Re-substituted InGaZnO4 (R3m, 11.1% of the Zn sublattice, 1.4×10²¹ cm⁻³), crystal with Ga and Zn in separate layers, periodic array of neutral dopants, at the undoped r2SCAN lattice, site symmetry 1, no spin-orbit coupling by LAK on r²SCAN geometries (remark: not checked against measurements; another form is close in energy, and other methods may prefer it) → net magnetisation per impurity atom 3.97 μB, local magnetization on Re 3.00 μB, magnetic moment on the neighbours of Re 0.41 μB
3C-SiC crystal (F-43m) with 1.5×10²¹ thallium atoms per cubic centimeter incorporated on 3.12% of its silicon sites, periodic array of neutral dopants, at the undoped r2SCAN lattice, no spin-orbit coupling by r2SCAN (remark: not checked against measurements; its carriers are neither clearly free nor bound) → net magnetisation per impurity atom 0.95 μB, local magnetization on Tl 0.07 μB, magnetic moment on the neighbours of Tl 0.26 μB